Simulation summary

free-standing Hf$_{0.5}$Zr$_{0.5}$O$_2$ slab (parent phase: polar orthorhombic Pca21, orientation: (001), cation layers: 6), polar axis c, Hf and Zr in alternating planes, 1×2 cell, with 2 OH⁻ on the positive face and 2 H⁺ on the negative face, doped with 1 Ca for Hf and 1 O vacancy per 53 Å² cell, dopants in the middle layers by one-shot HSE06 on r2SCAN+rVV10 orbitals and geometries (remark: not checked against measurements; sensitive to the arrangement of H; the k-mesh can miss a band edge) -> ionization potential (IP) on the positive-polarization side 7.26 eV, ionization energy of the negative polar surface 6.71 eV, electron affinity of the positive polar surface 2.03 eV, EA of the negatively polarized surface 1.47 eV, theoretical energy gap (counting any surface states) 5.2 eV
substrate-free ultrathin film of anatase-type TiO$_2$ (parent space group I41/amd, (101) orientation, 6 cation layers), 2 × 1 lateral supercell, no passivation, Ga_Ti ×2 and V_O ×1 per 39 Å² cell, dopants in the mid-slab layers by one-shot HSE06 on r2SCAN+rVV10 orbitals and geometries (remark: not checked against measurements; the k-mesh can miss a band edge) -> ionization energy of the surface with the higher vacuum level 8.44 eV, ionization energy of the surface with the lower vacuum level 8.38 eV
a free-standing (001) film of 6 cation layers cut from monoclinic (P21/c) ZrO2, 2×1 cell, bare, doped with 1 La for Zr and 1 interstitial H per 54 Å² cell, dopants in the second cation layer by r2SCAN+rVV10 (remark: not checked against measurements; the k-mesh can miss a band edge) -> vacuum level on the side nearer the dopants minus the valence band edge energy 7.80 eV, ionisation potential of the surface furthest from the dopants 8.11 eV, EA (surface nearest the dopants) 3.55 eV, E$_{EA}$ at the face opposite the dopant side 3.86 eV, theoretical energy gap (counting any surface states) 4.3 eV
free-standing rutile (P42/mnm) TiO$_2$(110) slab with 6 cation layers, unpassivated slab, 2×1 in-plane supercell, 1 La in place of Ti and 1 H interstitial per 38 Å², dopants in the outermost cation plane by one-shot HSE06 on r2SCAN+rVV10 orbitals and geometries (remark: not checked against measurements; the k-mesh can miss a band edge) -> vacuum level on the side nearer the dopants minus the valence band edge energy 5.64 eV, ionisation potential of the surface furthest from the dopants 8.34 eV